Calculated properties

In4Se3S (Cm, monoclinic) by PBE+D3(BJ) -> volume 28.6 Å³/atom
Cd4SSeTe2 (R3m), Sb substituting for Te (site 2 of 2), 1 in 8 by AM05 (remark: doubtful: the moment doesn't fit the electron count, so bands are partly filled on this k-mesh) -> computed gap between filled and empty levels 0.000 eV
Hg2Zn2S3Se (P3m1, trigonal) by HSEsol -> computed widest gap near the Fermi level 0.530 eV, computed gap between filled and empty levels 0.530 eV
PdNiSi2 (Pmc21, orthorhombic), neutral oxygen interstitial defect (O_i), 32-atom supercell, referenced to the pure elements by r²SCAN (remark: doubtful: it includes the strain energy of another functional's geometry) -> defect formation energy -0.44 eV
alpha-Ti, substitutional molybdenum dopant (Mo_Ti), biaxial ε_∥ = +1.6% on (0001), doping level 1/36 by GGA-PBEsol -> lattice constant a 2.943 Å, lattice constant c 4.526 Å, mean distance from the doped site to its 12 nearest neighbours 2.871 Å, change in volume per atom -0.184 %
TiNbO4 (I-4m2, tetragonal), (100) surface, t_film = 7.8 Å by GGA-PBEsol -> mean distance to the nearest neighbour 1.877 Å, distance between the film's outermost nuclei 6.196 Å, shortest distance between two atoms 1.781 Å
BeZn4SeTe4 (Cm, monoclinic), aluminum replacing zinc (Al_Zn) (site 4 of 4), 1-in-12 replacement by GGA-PBEsol -> substitution energy 1.31 eV
InSb, thin (10-10)-oriented layer, approx. thickness 12 Å, Bi instead of the outermost Sb by GGA-PBEsol -> electron affinity 3.76 eV
D03 Fe3Co (Fm-3m, cubic), (110) surface, t_film = 6.0 Å by r²SCAN+rVV10 (remark: doubtful: it includes the strain energy of another functional's geometry) -> surface energy 2.87 J/m2
ZrTiGe2Si2 (P2, monoclinic) by GGA-PBEsol (remark: doubtful: it includes the strain energy of another functional's geometry) -> energy of formation -0.57 eV/atom
YIrAl (Imma, orthorhombic) by r²SCAN -> density of states within about 0.4 eV of the Fermi level 0.574 states/eV per atom
SnGe2SeTe2 (P3m1, trigonal) by PET-OMAD-S (machine-learned potential) -> energy of formation -0.19 eV/atom